Simulation summary

## Sb1 Zn1 Zr4 (P4/mcc)
r2SCAN results
volume per atom: 21.5 Å³ per atom

## Ti3Ge (Cmcm)
MACE-MPA-0 (machine-learned potential) results
volume per atom: 16.0 Å³ per atom